crystal; system; theory; remark; Ga 2p core-level binding energy shift relative to the Ga average in the defect-free film [eV]
a-InGaZnO₄ model prepared by cooling at 3 K/ps; "Ga atom (neighbours O at 1.84, 1.87 and 1.89 Å; H at 1.52 Å; nearest metal Zn at 2.97 Å; 1.52 Å from the defect) at an O vacancy holding one H (charge -1; as H on metal; the missing O was bonded to 1 In, 1 Ga and 2 Zn; nearest metals Ga at 1.2 Å, Ga at 1.7 Å, Ga at 2.8 Å, Zn at 3.0 Å and In at 3.3 Å)"; r2SCAN ΔSCF; "not checked against measurements; a learned potential made the glass; it may ionize in a larger cell; metals trap two of the electrons, and in HSE06 such forms are almost never as stable as charge +1; without the cell's charged background, about 0.2 eV higher per unit of positive charge"; 0.02